Simulation summary

Crystal, Space group, Case, experiment, Functional, Remark, Result
InAl₅As₅Sb, "Cm, monoclinic", -, -, DFT (r2SCAN), -, formation energy per atom -0.5 eV/atom
NaAlS₂, "R3̄m, rhombohedral", -, -, mBJ, doubtful, directional harmonic mean hole mass ⟨1/mh*⟩⁻¹ 0.902 m_0
Co2Pd5Ni5, C2/m, -, -, hybrid DFT (HSE06), -, calculated band-gap energy 0.0 eV
YGaSn, "P6/mmm, hexagonal", on the lattice of PuGaSn, -, DFT (r2SCAN), -, DOS within ~0.2 eV of EF 0.442 states/eV per atom
Sr₂Pt₄AgBi₃, "P4̄m2, tetragonal", -, -, PET-MAD-S 1.6 (machine-learned potential), doubtful: it relaxed to a cell whose proportions differ from the given one's by over 8%, V/N 24 Å3/atom
VS₂H, "R3m, rhombohedral", -, -, DFT (r2SCAN), -, directional harmonic mean hole mass ⟨1/mh*⟩⁻¹ 2.365 m_0
CdSe, P63/mmc, started as C2/m, "CdSe (hexagonal, P63mc): band gap 1.74 eV", r2SCAN+D3(BJ), -, calculated smallest valence-to-conduction band gap at the same k-point 0.921 eV
Nb₂WReS₈, "Pmm2, orthorhombic", on the lattice of Nb2WReSe8, -, PBEsol+DMFT, -, calculated band-gap energy 0.0 eV
LaCrCl₂F₄, "I4/mmm, tetragonal", spins alternating (001) planes, -, r2SCAN-L, doubtful: it includes the strain energy of another functional's geometry, energy referenced to the state obtained from a ferromagnetic (FM) initial guess -0.04 meV per Cr atom
L12 NbRu₃, -, +2.4% uniaxial strain along [110], -, PBEsol+DMFT, -, largest screened d-shell local moment in the paramagnetic phase 0.166 μ_B; instantaneous d-shell moment (maximum over sites) 1.703 μ_B; quasiparticle mass enhancement 1.216
SnAs2O7, P63/m, -, -, DFT-PBEsol, -, directional harmonic mean hole mass ⟨1/mh*⟩⁻¹ 2.576 m_0
TiGaH₆, "R3̄m, rhombohedral", -, -, DFT-PBEsol, -, V/N 6 Å3/atom
V2MnGa, Ama2, -, -, MACE-MPA-0 (machine-learned potential), -, Hill-averaged shear modulus GH 39.28 GPa; Young's modulus E in the Hill approximation 104.8 GPa; polycrystalline Poisson's ratio ν (Hill average) 0.334; longitudinal sound speed in the polycrystalline material 4.675 km/s; transverse sound velocity vt of the polycrystalline aggregate 2.336 km/s; Debye temperature (elastic) 331.3 K
LaFeO₃, "Imma, orthorhombic", +0.8% biaxial strain in the (001) plane, -, hybrid DFT (HSE06), doubtful, calculated band-gap energy 1.8 eV
Ag₂Ga₂STe₃, "P1, triclinic", P1 order with 67% unlike pairs, -, PET-OMAD-S (machine-learned potential), -, V/N 27 Å3/atom
hexagonal SrNiO3, P63/mmc, +3% uniaxial strain along [1-100], -, HISS, doubtful, directional harmonic mean hole mass ⟨1/mh*⟩⁻¹ 1.899 m_0
ZrPt₂S₆, "C2/m, monoclinic", -1.5% uniaxial strain along [010], -, HSE06+D3, -, calculated band-gap energy 1.9 eV
Cu₂STe, "I4̄2d, tetragonal", -, -, MACE-MPA-0 (machine-learned potential), -, V/N 21 Å3/atom
HfGeSi₄N₈, "Pm, monoclinic", -, -, MACE-MPA-0 (machine-learned potential), -, V/N 12 Å3/atom
NbMnGa, "P6₃/mmc, hexagonal", -, -, DFT-PBEsol, -, Young's modulus E in the Hill approximation 181.2 GPa; C11 282.4 GPa; C12 123.8 GPa; C13 82.59 GPa; C33 245.0 GPa; C44 52.54 GPa
BaYAlO₄, "I4mm, tetragonal", -, -, DFT-PBEsol, -, bulk modulus 123 GPa
PdAu₅Ag₄, "Cmmm, orthorhombic", -, -, DFT-PBEsol, -, calculated band-gap energy 0.0 eV
CaHF, "F4̄3m, cubic", -, -, DFT-PBEsol, -, median photon energy of the optical transitions 8.494 eV
Sn2PtS6, C2/m, "-1.5% biaxial strain in the (001) plane, other dimensions held", -, optPBE-vdW, -, calculated smallest valence-to-conduction band gap at the same k-point 1.486 eV